* Zn4Sn2SiGeN8 [Pm]: DFT-r2SCAN average electron effective mass 0.17 m0
* AgBSe2 [P-1], ultrathin sheet, thickness 1 layer: r²SCAN+rVV10 average electron effective mass 0.56 m0
* HfSnS4 [Pmc2_1]: r²SCAN+D3(BJ) average electron effective mass 0.50 m0
* Cu2HgSiS4 [I-42m]: DFT-r2SCAN average electron effective mass 0.18 m0
* N2S3Cl2 [P21]: r²SCAN+D3(BJ) average electron effective mass 1.27 m0
* Y4Si3GeO14 [P2_1]: DFT (LDA) average electron effective mass 0.59 m0
* In3Ga5Se4S4 [Pm], ultrathin sheet, 2 layers thick: DFT-r2SCAN average electron effective mass 0.23 m0
* Cs2Li2CdHgSe4 [C222]: HSE12s average electron effective mass 0.21 m0
* AuAlS2 [P42/m]: PBEsol+D3(BJ) average electron effective mass 0.58 m0
* Hf2SSe3 [Pmn2_1]: r²SCAN+D3(BJ) average electron effective mass 0.55 m0
* BaRa3F8 [Pm-3m]: DFT-PBEsol average electron effective mass 0.43 m0
* K4CuAgSb2 [C2/m]: mBJ average electron effective mass 0.50 m0
* Li2TeCl6 [P-31m]: r²SCAN+D3(BJ)-ATM average electron effective mass 1.12 m0
* CoAsO4 [C2/m]: rVV10+U average electron effective mass 1.06 m0
* CdI2 [P-3m1], ultrathin sheet, 2 layers thick: mBEEF average electron effective mass 0.50 m0
* YAgOSe [R-3m]: DFT-r2SCAN average electron effective mass 0.35 m0
* CsClF6 [R-3]: r²SCAN+SOC (remark: doubtful) average electron effective mass 3.56 m0
* Rb2Li2Zn2TeS3 [C2]: DFT-HSE06 average electron effective mass 0.25 m0
* CaS2C2O6F6 [R-3], ultrathin sheet, 2 layers thick: DFT (LDA) average electron effective mass 0.73 m0
* Be2SnGeP4 [I-4]: HSE12s average electron effective mass 0.36 m0
* SrI2 [R-3m], ultrathin sheet, 3 layers thick: r²SCAN+D4 average electron effective mass 0.58 m0
* LaTeO4F [C2/m]: r²SCAN+D3(BJ)-ATM average electron effective mass 0.90 m0
* SrTeO4 [P2/c]: BEEF-vdW average electron effective mass 0.55 m0
* BaSrCa4P2Sb2 [I4mm]: AM05 average electron effective mass 0.39 m0